(001) tetragonal CeRu4Sn6 surface (I-42m, no. 121), 14.6 Å thick
functional: N12
calculated energy gap: 0.00 eV

Cu2HgGeTe4 (Fmm2)
functional: HSE06 hybrid DFT
calculated energy gap: 0.36 eV

BaAl2Te4 (P4/nbm), (101) surface, 7.8 Å film
functional: HISS
calculated energy gap: 2.92 eV

AuAg4In (P3m1), (11-20) surface, 8.9 Å film
functional: DFT-LDA
calculated energy gap: 0.00 eV

(110) cubic TaMn2Ge surface (Fm-3m, no. 225), 6.2 Å thick
functional: HSE06 hybrid DFT
calculated energy gap: 0.00 eV

rhombohedral Y2N (R-3m, no. 166)
functional: OFR2
calculated energy gap: 0.00 eV

cubic CsBaIrH6 (F-43m, no. 216)
functional: WC
calculated energy gap: 2.82 eV

Zn5HgSe6 (P1)
functional: GW (G₀W₀@r2SCAN)
calculated energy gap: 1.34 eV

(101) tetragonal CaScAu4 surface (P4/mmm, no. 123), 13.3 Å thick
functional: HISS
calculated energy gap: 0.00 eV

(11-20) trigonal Cd2HgSe2Te surface (P3m1, no. 156), 4.4 Å thick
functional: HSE06 hybrid DFT
calculated energy gap: 2.49 eV

(10-10) hexagonal Hf3AuCu2Zn3 surface (P-62m, no. 189), 12.0 Å thick
functional: r2SCAN+SOC
calculated energy gap: 0.00 eV

tetragonal Ta3Mo4Cr (P4/mmm, no. 123)
functional: r2SCAN meta-GGA
calculated energy gap: 0.00 eV